orthorhombic antipolar Hf$_{0.5}$Zr$_{0.5}$O$_{2}$ (space group No. 61, Pbca) containing yttrium on 6.25% of its cation sites and charge-balancing oxygen vacancies on 1.56% of its O sites, polar-phase (111) in-plane lattice, ε$_{∥}$ = -1%, this phase in its lowest-energy epitaxial orientation, single quasirandom Hf$_{15}$Zr$_{15}$Y$_{2}$O$_{63}$ supercell by HSE06 on r²SCAN+rVV10 geometries (remark: not checked against measurements) → E$_{HOMO}$ − E$_{HOMO}$(polar Pca2_1 film), anion-aligned -0.10 eV, conduction band edge relative to that of the polar Pca21 film, with levels aligned at the anions 0.00 eV
aluminum-doped monoclinic Hf$_{0.5}$Zr$_{0.5}$O$_{2}$, S.G. P21/c, 6.25% cation-site doping, O-site vacancies 1.56% compensating and 1.56% uncompensated, fully relaxed, single Hf$_{15}$Zr$_{15}$Al$_{2}$O$_{62}$ SQS by HSE06 on r²SCAN+rVV10 geometries (remark: not checked against measurements) → relative energy with respect to the ferroelectric Pca2_1 phase -40.6 meV per formula unit
pristine (100) surface of TiN, reaction Mo(NtBu)2(NMe2)2 → Mo(NtBu)2(NMe2)* + NMe2* (Mo(NtBu)2(NMe2)2 = bis(tert-butylimido)bis(dimethylamido)molybdenum) at a full inhibitor layer of acetylacetone (enol) (bound by Hacac → C5H7O2* + ½ H2; 3.4 per nm²), cell footprint 1.78 nm², gas pressure set to 10 Pa by transition-state theory on rev-vdW-DF2//r²SCAN+rVV10 (remark: not checked against measurements; from a constrained structure, not a true saddle; its electronic state is in doubt; with estimated vibrations) → Arrhenius activation energy of the surface reaction starting from the adsorbed state at 250 °C 4.30 eV, decadic logarithm of the rate coefficient in s⁻¹ for reaction out of the adsorbed state at 250 °C -32.9
zinc-blende SiGe (space group F-43m, #216), boron at an interstitial site (B$_\text{i}$), ordered alloy, total magnetic moment 0 μB for q = +1 and 1 μB for q = 0, metastable configuration for q = 0 by HSE (remark: one charge is never the lowest (negative U); such values missed their lab check) → Franck–Condon relaxation energy in charge state +1 after a vertical transition from charge state 0 0.20 eV, S$_{HR}$ in charge state +1, from the geometry of charge state 0 9.3, ħΩ (charge +1, +1/0 configuration coordinate) 22 meV, ħΩ (charge 0, +1/0 configuration coordinate) 17 meV, FWHM at 0 K of the luminescence from hole capture by a centre of charge 0 0.17 eV
SiMe3(NMe2) adsorbed on bare RuAl(110), associative (non-dissociative) adsorption at 1.00 nm⁻² by rev-vdW-DF2 (remark: the same calculation in r2SCAN+rVV10 missed its lab check) → adsorbate binding energy E$_{b}$ (more negative = stronger binding) -1.09 eV
gas-phase protolysis Ir(acac)(CO)2 + HI → IrI(CO)2 + Hacac, Hacac: acetylacetone (enol), acac: acetylacetonate by transition-state theory with Eckart tunneling on ωB97M-V//ωB97X-D3(BJ) (remark: this method missed its lab check on rates) → log10(k$_{∞}$/cm³ molecule⁻¹ s⁻¹) at 100 °C -21.3, log10(k$_{∞}$/cm³ molecule⁻¹ s⁻¹) at 200 °C -19.7, log10(k$_{∞}$/cm³ molecule⁻¹ s⁻¹) at 300 °C -18.6, log10(k$_{∞}$/cm³ molecule⁻¹ s⁻¹) at 400 °C -17.8
zinc blende AlN with Ca on 8.33% of the cation sites and V on 4.17% of the cation sites, stress-free, one quasi-random Al42Ca4V2N48 cell by r²SCAN+rVV10 → cell volume per cation 21.88 Å^3
a-Ta$_{2}$O$_{5}$ (4.7 OH/nm²), reaction O-H* + Ru(EtCp)(dmpd) → O-Ru(EtCp)* + Hdmpd (Ru(EtCp)(dmpd) = (2,4-dimethylpentadienyl)(ethylcyclopentadienyl)ruthenium), 1.27 nm² supercell by ωB97M-V//r²SCAN+rVV10 (remark: not checked against measurements; one patch of a glass that a learned potential made; the slab has a lower form) → reaction energy from the separated reactants to the adsorbed products -1.00 eV, reaction energy to the fully separated products, referenced to the separated reactants 0.90 eV, ΔE, separated reactants → separated products, annealed surface 0.09 eV, energy of desorption of the volatile product 1.90 eV